Computed values

optB88-vdW predicts that Cl(O) (site 1 of 3) in CaHfGeO5 (C2/c, No. 15) (sublattice concentration 1/20) (remark: doubtful: it includes the strain energy of another functional's geometry) has a substitutional energy of 3.85 eV.